DFT results

[r2SCAN+D4] CdI2 (space group P-3m1, no. 164): crystal density = 5.53 g cm⁻³, energy above the convex hull of competing phases = -80 meV atom⁻¹; vs expt.: CdI2 (α, hexagonal): density = 5.67 g/cm³ (303 K)
[r2SCAN+rVV10] NaMn2AuP2 (space group I4mm): crystal density = 5.42 g cm⁻³, energy above the convex hull of competing phases = 17 meV atom⁻¹, E_coh per atom = 3.70 eV/atom
[DFT (r2SCAN)] HfGeO4 (space group I41/a): crystal density = 8.44 g cm⁻³, energy above the convex hull of competing phases = -18 meV atom⁻¹, E_coh per atom = 6.43 eV/atom
[DFT (r2SCAN)] cubic CaZrF6 (space group Fm-3m): crystal density = 2.62 g cm⁻³, energy above the convex hull of competing phases = 33 meV atom⁻¹, E_coh per atom = 5.74 eV/atom